Relaxed structures from a DFT study of interstitial Be at the perfect 60° dislocation in Si (Fd-3m)

They can include metastable forms and reference structures, such as a clean host or a free molecule. Learned potentials proposed many of the starting structures, and made any amorphous part.

The defect in the dipole's cell (BeSi576, charge +2), relaxed in r2SCAN:
577
Lattice="18.2425 -18.9558 -1.0481 21.6862 18.9558 0.6063 0 0 15.3992" pbc="T T T"
Si 23.823 -0.405 -0.186
Si 25.965 0.44 -0.197
Si 17.627 -2.76 -0.062
Si 19.827 -16.202 0.012
Si 22.112 -15.402 0.023
Si 20.048 -6.721 0.049
Si 22.26 -5.926 0.048
Si 15.476 -3.595 0.005
Si 22.101 -3.561 -0.035
Si 24.311 -2.742 -0.015
Si 15.48 -15.424 0.064
Si 15.641 -13.076 0.137
Si 22.277 -13.033 0.071
Si 24.55 -12.271 0.111
Si 17.848 -12.246 0.088
Si 17.892 -9.887 0.106
Si 24.595 -9.876 0.108
Si 20.104 -9.084 0.081
Si 13.5 -6.826 0.144
Si 26.841 -6.651 0.12
Si 15.643 -5.947 0.086
Si 29.088 -3.31 0.137
Si 11.298 -3.176 0.142
Si 13.544 -9.143 0.176
Si 26.851 -9.077 0.166
Si 29.094 -5.764 0.184
Si 11.346 -9.874 0.338
Si 31.528 -2.632 0.34
Si 10.892 -0.928 0.33
Si 32.247 -0.324 0.448
Si 9.128 -6.14 0.481
Si 38.792 -0.427 0.51
Si 34.513 0.383 0.517
Si 6.914 -6.783 0.603
Si 9.143 -3.854 0.588
Si 34.952 2.711 0.723
Si 4.99 -2.748 0.757
Si 33.034 6.774 0.881
Si 5.434 -0.412 0.968
Si 7.708 0.31 1.038
Si 1.143 0.412 0.97
Si 30.758 3.883 1.001
Si 30.813 6.164 1.004
Si 8.4 2.619 1.133
Si 28.597 9.867 1.14
Si 29.049 0.904 1.155
Si 28.612 3.147 1.347
Si 10.842 3.288 1.341
Si 10.841 5.742 1.296
Si 26.435 6.82 1.338
Si 13.087 9.057 1.314
Si 26.397 9.139 1.307
Si 24.301 13.067 1.348
Si 17.677 5.911 1.432
Si 24.294 5.936 1.395
Si 13.094 6.631 1.359
Si 19.888 6.709 1.432
Si 19.836 9.072 1.4
Si 15.342 9.857 1.373
Si 22.047 9.877 1.376
Si 22.096 12.237 1.394
Si 15.389 12.252 1.37
Si 17.661 13.021 1.407
Si 24.457 15.418 1.417
Si 15.624 2.725 1.496
Si 22.31 2.746 1.541
Si 17.833 3.546 1.516
Si 24.459 3.584 1.476
Si 17.828 15.392 1.456
Si 20.114 16.186 1.471
Si 13.975 -0.456 1.673
Si 20.539 -0.414 1.724
Si 16.115 0.389 1.662
Si 22.717 0.405 1.731
Si 27.182 -0.303 1.753
Si 18.755 -15.397 1.943
Si 18.754 -3.567 1.879
Si 25.539 -3.503 1.941
Si 14.376 -2.805 1.925
Si 20.939 -2.761 1.868
Si 16.518 -16.239 1.969
Si 18.932 -13.038 2.002
Si 21.171 -12.237 1.996
Si 21.22 -9.87 2.005
Si 16.799 -9.094 2.036
Si 23.458 -9.082 2.022
Si 16.739 -6.741 2.011
Si 23.418 -6.702 1.984
Si 18.923 -5.927 1.966
Si 25.653 -5.887 2.022
Si 12.363 -3.904 2.046
Si 27.781 -2.615 1.999
Si 14.582 -12.255 2.068
Si 14.615 -9.919 2.096
Si 27.974 -9.924 2.11
Si 30.227 -6.623 2.133
Si 12.436 -6.186 2.122
Si 32.515 -5.88 2.238
Si 10.239 -9.162 2.303
Si 32.636 -3.49 2.277
Si 34.985 -2.767 2.345
Si 31.172 0.708 2.265
Si 10.231 -6.861 2.365
Si 35.508 -0.44 2.442
Si 8.125 -2.95 2.547
Si 37.773 0.38 2.455
Si 5.866 -5.966 2.553
Si 5.939 -3.638 2.65
Si 33.963 3.619 2.661
Si 10.845 -0.896 2.776
Si 31.77 2.919 2.801
Si 34.065 5.948 2.775
Si 2.187 -0.399 2.897
Si 4.476 0.405 2.936
Si 8.567 -0.669 2.959
Si 4.953 2.741 2.996
Si 29.711 6.836 2.986
Si 29.698 9.138 3.04
Si 7.3 3.464 3.06
Si 7.421 5.855 3.093
Si 27.547 6.051 3.243
Si 9.709 6.597 3.197
Si 11.962 9.899 3.219
Si 25.309 9.936 3.227
Si 12.15 2.624 3.322
Si 14.286 5.876 3.305
Si 16.521 6.69 3.344
Si 23.191 6.728 3.32
Si 16.482 9.07 3.307
Si 23.137 9.083 3.295
Si 18.72 9.86 3.323
Si 18.772 12.23 3.331
Si 25.345 12.262 3.26
Si 21.013 13.029 3.329
Si 25.55 2.793 3.421
Si 14.397 3.493 3.384
Si 21.181 3.558 3.45
Si 27.633 3.727 3.38
Si 21.007 5.917 3.363
Si 21.188 15.39 3.387
Si 23.432 16.219 3.37
Si 12.691 0.306 3.502
Si 18.996 2.748 3.463
Si 17.222 -0.423 3.629
Si 19.387 0.401 3.621
Si 23.923 -0.395 3.679
Si 26.089 0.485 3.68
Si 22.106 -3.556 3.813
Si 17.635 -2.765 3.794
Si 24.322 -2.742 3.836
Si 19.817 -16.198 3.859
Si 15.469 -15.429 3.903
Si 22.101 -15.395 3.87
Si 22.272 -13.029 3.919
Si 17.845 -12.249 3.935
Si 20.104 -9.084 3.929
Si 20.05 -6.719 3.895
Si 15.642 -5.953 3.94
Si 22.263 -5.923 3.896
Si 15.487 -3.599 3.85
Si 11.22 -2.996 3.855
Si 15.636 -13.075 3.971
Si 24.546 -12.268 3.958
Si 17.892 -9.888 3.953
Si 24.592 -9.875 3.955
Si 26.848 -9.079 4.015
Si 13.514 -6.868 4.048
Si 26.837 -6.654 3.969
Si 29.087 -5.769 4.029
Si 29.075 -3.319 3.978
Si 13.546 -9.178 4.053
Si 11.342 -9.901 4.195
Si 31.497 -2.648 4.186
Si 32.063 -0.316 4.204
Si 9.138 -6.097 4.318
Si 34.401 0.406 4.321
Si 6.925 -6.757 4.448
Si 9.136 -3.798 4.412
Si 38.806 -0.433 4.367
Si 5.014 -2.749 4.622
Si 34.932 2.727 4.551
Si 33.018 6.747 4.735
Si 1.132 0.417 4.817
Si 30.798 3.786 4.794
Si 5.533 -0.424 4.858
Si 30.807 6.084 4.865
Si 7.877 0.289 4.976
Si 8.433 2.625 4.994
Si 28.601 9.89 4.99
Si 10.848 5.746 5.149
Si 26.424 6.859 5.134
Si 26.394 9.17 5.13
Si 10.857 3.297 5.2
Si 24.296 5.943 5.242
Si 13.098 6.634 5.21
Si 13.088 9.059 5.164
Si 15.343 9.859 5.222
Si 22.047 9.878 5.227
Si 22.096 12.24 5.246
Si 15.39 12.253 5.219
Si 24.307 13.064 5.21
Si 15.613 2.725 5.342
Si 28.714 2.977 5.322
Si 24.453 3.588 5.337
Si 17.674 5.908 5.284
Si 19.886 6.708 5.284
Si 19.835 9.074 5.251
Si 17.664 13.012 5.26
Si 17.834 15.377 5.311
Si 24.471 15.419 5.281
Si 20.115 16.183 5.322
Si 22.304 2.752 5.39
Si 17.829 3.54 5.366
Si 13.844 -0.501 5.496
Si 16.012 0.377 5.497
Si 22.713 0.408 5.548
Si 20.549 -0.415 5.556
Si 18.759 -3.57 5.732
Si 20.942 -2.761 5.717
Si 27.237 -0.332 5.672
Si 16.505 -16.235 5.814
Si 18.748 -15.401 5.796
Si 21.167 -12.241 5.847
Si 23.414 -6.708 5.835
Si 18.931 -5.929 5.817
Si 12.291 -3.735 5.809
Si 25.534 -3.514 5.794
Si 14.379 -2.809 5.762
Si 18.927 -13.041 5.851
Si 14.599 -12.27 5.918
Si 21.217 -9.873 5.856
Si 16.805 -9.092 5.885
Si 23.456 -9.087 5.872
Si 16.747 -6.738 5.861
Si 12.388 -6.06 5.937
Si 25.649 -5.896 5.873
Si 27.781 -2.648 5.855
Si 14.633 -9.945 5.954
Si 27.974 -9.92 5.959
Si 30.226 -6.619 5.981
Si 10.243 -9.143 6.143
Si 32.515 -5.877 6.086
Si 32.636 -3.487 6.118
Si 10.223 -6.84 6.206
Si 34.981 -2.762 6.185
Si 35.463 -0.427 6.238
Si 31.361 0.646 6.215
Si 37.748 0.384 6.285
Si 5.882 -5.958 6.409
Si 8.186 -2.95 6.419
Si 29.082 0.873 6.388
Si 5.982 -3.628 6.514
Si 34.003 3.627 6.52
Si 31.825 2.92 6.646
Si 34.08 5.952 6.625
Si 2.165 -0.394 6.73
Si 4.435 0.416 6.747
Si 4.949 2.747 6.835
Si 29.71 6.843 6.816
Si 8.769 -0.726 6.915
Si 7.298 3.479 6.9
Si 7.418 5.865 6.937
Si 29.707 9.146 6.882
Si 9.708 6.603 7.045
Si 27.586 3.894 7.137
Si 27.503 6.175 7.061
Si 23.141 9.085 7.145
Si 11.962 9.902 7.069
Si 25.325 9.912 7.086
Si 25.362 12.249 7.115
Si 12.152 2.593 7.18
Si 14.394 3.483 7.237
Si 14.283 5.868 7.157
Si 21.014 5.915 7.214
Si 16.517 6.687 7.194
Si 23.198 6.731 7.17
Si 16.479 9.068 7.156
Si 18.716 9.858 7.175
Si 18.768 12.227 7.186
Si 21.007 13.027 7.18
Si 21.179 15.387 7.238
Si 23.416 16.224 7.214
Si 18.997 2.747 7.313
Si 25.569 2.789 7.262
Si 21.182 3.555 7.302
Si 17.22 -0.418 7.445
Si 12.754 0.28 7.424
Si 23.815 -0.406 7.515
Si 19.398 0.4 7.452
Si 25.955 0.437 7.501
Si 17.627 -2.76 7.637
Si 19.822 -16.202 7.708
Si 22.108 -15.402 7.722
Si 20.048 -6.721 7.748
Si 22.26 -5.927 7.747
Si 15.477 -3.595 7.705
Si 22.101 -3.561 7.663
Si 24.31 -2.742 7.682
Si 15.48 -15.425 7.767
Si 15.642 -13.076 7.827
Si 22.275 -13.034 7.77
Si 24.549 -12.272 7.81
Si 17.848 -12.246 7.786
Si 17.892 -9.887 7.804
Si 24.594 -9.877 7.807
Si 20.104 -9.084 7.78
Si 13.5 -6.827 7.843
Si 26.839 -6.654 7.819
Si 15.643 -5.947 7.784
Si 29.085 -3.315 7.835
Si 11.298 -3.176 7.841
Si 13.544 -9.145 7.871
Si 26.85 -9.079 7.865
Si 29.092 -5.767 7.882
Si 11.346 -9.875 8.041
Si 31.524 -2.652 8.044
Si 10.892 -0.928 8.029
Si 32.224 -0.351 8.124
Si 9.128 -6.14 8.179
Si 38.788 -0.425 8.213
Si 34.491 0.388 8.199
Si 6.915 -6.783 8.304
Si 9.143 -3.854 8.287
Si 34.953 2.716 8.404
Si 4.99 -2.747 8.456
Si 30.787 3.849 8.588
Si 33.033 6.774 8.571
Si 5.434 -0.411 8.667
Si 7.709 0.31 8.737
Si 1.14 0.412 8.675
Si 30.819 6.133 8.709
Si 29.02 0.898 8.83
Si 8.4 2.619 8.831
Si 28.597 9.866 8.841
Si 28.642 3.148 9.048
Si 10.842 3.289 9.04
Si 10.841 5.742 8.995
Si 26.436 6.819 9.036
Si 13.086 9.057 9.012
Si 26.397 9.138 9.008
Si 24.301 13.068 9.048
Si 17.676 5.912 9.131
Si 24.295 5.936 9.096
Si 13.094 6.631 9.058
Si 19.887 6.709 9.131
Si 19.835 9.072 9.099
Si 15.342 9.858 9.072
Si 22.046 9.878 9.075
Si 22.095 12.237 9.093
Si 15.388 12.253 9.068
Si 17.66 13.022 9.113
Si 24.457 15.419 9.117
Si 15.622 2.725 9.194
Si 22.311 2.747 9.243
Si 17.831 3.546 9.214
Si 24.463 3.584 9.176
Si 17.825 15.393 9.163
Si 20.112 16.188 9.176
Si 13.976 -0.456 9.373
Si 20.536 -0.414 9.426
Si 16.115 0.389 9.362
Si 22.714 0.404 9.432
Si 27.166 -0.31 9.452
Si 18.763 -15.395 9.647
Si 18.754 -3.567 9.578
Si 25.534 -3.506 9.639
Si 14.376 -2.805 9.624
Si 20.939 -2.761 9.567
Si 16.527 -16.239 9.661
Si 18.933 -13.035 9.7
Si 21.173 -12.237 9.696
Si 21.221 -9.869 9.705
Si 16.8 -9.095 9.734
Si 23.459 -9.083 9.721
Si 16.738 -6.741 9.71
Si 23.417 -6.703 9.684
Si 18.923 -5.927 9.665
Si 25.651 -5.89 9.72
Si 12.363 -3.904 9.745
Si 27.775 -2.621 9.693
Si 14.585 -12.256 9.757
Si 14.613 -9.918 9.793
Si 27.973 -9.925 9.809
Si 30.226 -6.627 9.832
Si 12.436 -6.186 9.82
Si 32.516 -5.89 9.943
Si 31.131 0.661 9.939
Si 10.237 -9.157 10
Si 32.632 -3.503 9.977
Si 10.23 -6.857 10.065
Si 34.975 -2.761 10.052
Si 35.491 -0.422 10.123
Si 8.125 -2.95 10.246
Si 37.765 0.383 10.16
Si 5.864 -5.963 10.251
Si 5.939 -3.636 10.349
Si 33.968 3.621 10.35
Si 10.846 -0.895 10.474
Si 31.746 2.877 10.461
Si 34.062 5.954 10.471
Si 2.189 -0.4 10.597
Si 4.477 0.404 10.636
Si 8.568 -0.668 10.658
Si 4.954 2.741 10.693
Si 29.712 6.831 10.675
Si 29.699 9.135 10.739
Si 7.3 3.464 10.759
Si 7.42 5.855 10.792
Si 27.547 6.051 10.944
Si 9.709 6.596 10.896
Si 11.962 9.896 10.919
Si 25.307 9.936 10.925
Si 12.149 2.624 11.021
Si 14.286 5.876 11.004
Si 16.52 6.69 11.044
Si 23.189 6.728 11.018
Si 16.481 9.07 11.007
Si 23.135 9.083 10.994
Si 18.719 9.858 11.024
Si 18.772 12.227 11.032
Si 25.344 12.263 10.959
Si 21.012 13.028 11.029
Si 25.556 2.793 11.122
Si 14.397 3.493 11.083
Si 21.176 3.558 11.147
Si 27.644 3.725 11.07
Si 21.005 5.916 11.063
Si 21.189 15.388 11.087
Si 23.432 16.219 11.07
Si 12.691 0.306 11.201
Si 18.992 2.747 11.161
Si 17.221 -0.423 11.329
Si 19.385 0.401 11.322
Si 23.919 -0.394 11.381
Si 26.087 0.485 11.38
Si 15.487 -3.599 11.55
Si 22.105 -3.554 11.513
Si 17.635 -2.765 11.493
Si 24.322 -2.741 11.535
Si 19.827 -16.199 11.559
Si 15.549 -15.385 11.616
Si 22.108 -15.395 11.57
Si 22.275 -13.029 11.619
Si 17.86 -12.235 11.635
Si 20.108 -9.079 11.629
Si 20.051 -6.715 11.595
Si 15.643 -5.953 11.64
Si 22.265 -5.921 11.595
Si 11.22 -2.996 11.555
Si 15.644 -13.036 11.672
Si 24.547 -12.268 11.658
Si 17.896 -9.877 11.653
Si 24.592 -9.876 11.655
Si 26.848 -9.082 11.714
Si 13.514 -6.866 11.748
Si 26.832 -6.658 11.668
Si 29.083 -5.779 11.729
Si 29.055 -3.332 11.676
Si 13.548 -9.176 11.752
Si 11.341 -9.888 11.894
Si 31.475 -2.688 11.89
Si 32.032 -0.346 11.884
Si 9.137 -6.094 12.017
Si 34.372 0.398 12.024
Si 6.923 -6.753 12.145
Si 9.136 -3.796 12.111
Si 38.807 -0.435 12.064
Si 35.01 2.749 12.23
Si 5.015 -2.748 12.322
Si 33.024 6.76 12.426
Si 1.134 0.417 12.516
Be 32.756 2.311 12.515
Si 30.781 3.799 12.48
Si 5.536 -0.423 12.558
Si 30.815 6.104 12.56
Si 7.879 0.289 12.675
Si 8.434 2.625 12.693
Si 28.598 9.894 12.684
Si 10.847 5.746 12.849
Si 26.421 6.86 12.831
Si 26.393 9.171 12.827
Si 10.858 3.296 12.9
Si 24.293 5.943 12.94
Si 13.098 6.633 12.91
Si 13.088 9.057 12.864
Si 15.343 9.855 12.924
Si 22.047 9.877 12.926
Si 15.391 12.247 12.922
Si 22.097 12.238 12.945
Si 24.307 13.063 12.909
Si 15.612 2.725 13.042
Si 28.705 2.966 13.028
Si 24.446 3.588 13.031
Si 17.673 5.907 12.983
Si 19.885 6.706 12.984
Si 19.835 9.072 12.951
Si 17.662 13.011 12.96
Si 17.834 15.377 13.008
Si 24.473 15.418 12.98
Si 20.115 16.181 13.021
Si 22.299 2.751 13.085
Si 17.827 3.54 13.065
Si 13.843 -0.501 13.196
Si 16.01 0.377 13.197
Si 22.713 0.409 13.25
Si 20.548 -0.415 13.257
Si 18.758 -3.571 13.432
Si 20.942 -2.762 13.417
Si 27.243 -0.33 13.368
Si 16.528 -16.238 13.53
Si 18.766 -15.397 13.495
Si 21.172 -12.238 13.547
Si 23.414 -6.705 13.535
Si 18.931 -5.929 13.517
Si 12.291 -3.735 13.509
Si 25.531 -3.512 13.495
Si 14.379 -2.809 13.462
Si 18.932 -13.037 13.553
Si 14.599 -12.271 13.627
Si 21.219 -9.87 13.556
Si 16.803 -9.094 13.587
Si 23.458 -9.085 13.572
Si 16.746 -6.739 13.562
Si 12.388 -6.059 13.637
Si 25.65 -5.895 13.574
Si 27.781 -2.648 13.558
Si 14.627 -9.943 13.656
Si 27.974 -9.92 13.66
Si 30.226 -6.62 13.683
Si 10.241 -9.14 13.844
Si 32.515 -5.881 13.788
Si 32.636 -3.49 13.822
Si 10.222 -6.837 13.905
Si 34.98 -2.758 13.878
Si 35.464 -0.416 13.945
Si 31.369 0.64 13.912
Si 37.754 0.386 13.979
Si 5.881 -5.957 14.107
Si 8.186 -2.95 14.12
Si 29.088 0.878 14.109
Si 5.983 -3.627 14.214
Si 33.996 3.626 14.231
Si 34.07 5.964 14.318
Si 2.169 -0.396 14.428
Si 4.438 0.416 14.446
Si 31.756 2.966 14.425
Si 4.953 2.747 14.536
Si 29.703 6.851 14.512
Si 8.769 -0.725 14.616
Si 7.3 3.479 14.6
Si 7.419 5.865 14.637
Si 29.703 9.153 14.574
Si 9.709 6.602 14.745
Si 27.571 3.896 14.837
Si 27.499 6.178 14.757
Si 23.141 9.085 14.845
Si 11.962 9.901 14.769
Si 25.324 9.912 14.785
Si 25.362 12.249 14.814
Si 12.152 2.593 14.88
Si 14.394 3.483 14.937
Si 14.283 5.868 14.857
Si 21.013 5.915 14.913
Si 16.517 6.685 14.895
Si 23.197 6.732 14.87
Si 16.48 9.065 14.858
Si 18.717 9.856 14.874
Si 18.77 12.225 14.883
Si 21.009 13.025 14.879
Si 21.182 15.385 14.936
Si 23.418 16.223 14.912
Si 18.996 2.747 15.011
Si 25.559 2.79 14.954
Si 21.18 3.555 15.001
Si 17.219 -0.418 15.145
Si 12.753 0.28 15.124
Si 19.397 0.399 15.153
